AlAu$_{4}$Cr (Pmmm); DFT-r2SCAN; net spin moment 0.00 μB/atom
PtMg (P2$_{1}$3); DFT-r2SCAN; net spin moment 0.00 μB/atom
ZrInAgF$_{8}$ (Cc); DFT-r2SCAN; net spin moment 0.00 μB/atom
Ni$_{10}$Ge$_{3}$O$_{16}$ (R$\bar{3}$m); r2SCAN+U (remark: the magnetic order is undecided); net spin moment 0.28 μB/atom
Gd10Lu3Sc3O24 (P-1); DFT-r2SCAN; net spin moment 0.00 μB/atom
Be$_{2}$ZnTe$_{3}$ (P6$_{1}$); r2SCAN+rVV10; net spin moment 0.00 μB/atom
WMo2C3 (P4/mmm); DFT-r2SCAN; net spin moment 0.00 μB/atom
Ti6N5 (P63/mcm); DFT-r2SCAN; net spin moment 0.00 μB/atom
BeZnTe$_{2}$ (Cmmm); DFT-r2SCAN; net spin moment 0.00 μB/atom
BiCu15CdZn8Ge7S32 (P1); r2SCANh; net spin moment 0.00 μB/atom
PtEr$_{6}$I$_{10}$ (P$\bar{1}$); r2SCAN+rVV10 (remark: 4f moments left out); net spin moment 0.00 μB/atom
BiNaTeS (P2$_{1}$/m); r2SCAN+rVV10; net spin moment 0.00 μB/atom